Calculated properties

tetragonal CSe₂ (carbon diselenide) (#136); r2SCAN+D4; mean electron effective mass 1.13 m_e
tetragonal Pu₂SOF₂ (#115), P-4m2 order with 33% unlike pairs; HSE12; largest spin moment on one atom 4.577 μB
Hf2TiS6 (R-3), at 2 GPa; LDA (VWN); calculated band gap 0.19 eV
orthorhombic HgCdAu₄Br₈ (#38), on the lattice of Ag4CdHgBr8; HSE06; calculated band gap 2.03 eV